clean Ge(111) 2×2 surface with Ge adatoms, neutral Ga atom on Ge's site, 1.66 nm² cell | HSE06-D3(BJ)//r²SCAN+rVV10 (remark: r2SCAN+rVV10 missed its lab check; may include the trapping of the dopant's carrier) | adatom-site segregation energy from layer 6, negative if favorable: -0.23 eV | segregation energy from the sixth atomic layer to the top atomic layer (a site that bears an adatom), negative if favourable: -0.13 eV | energy of segregation from the sixth to the first (top) atomic layer at a threefold site, negative when favourable: -0.28 eV | subsurface segregation energy from layer 6 to layer 2, negative if favored: -0.15 eV | segregation energy from the sixth atomic layer to the third atomic layer, negative if favourable: -0.20 eV